## hydrogen interstitial defect in a-Ga-Zn-O, Ga/Zn = 1/1
DD-PBE0 + transition-state theory with r2SCAN prefactors results
remark: a learned potential made the glass; the activation energy is too high, to judge by measurements
sample-to-sample standard deviation of the diffusion activation energy, charge +1, 100–400 °C: 0.13 eV

## low-density amorphous InGaZnO₄ (5.24 g/cm³) with an O vacancy
DD-PBE0 + transition-state theory with r2SCAN prefactors results
remark: a learned potential made the glass; not checked against measurements
sample-to-sample standard deviation of the diffusion activation energy, charge +2, 100–400 °C: 0.26 eV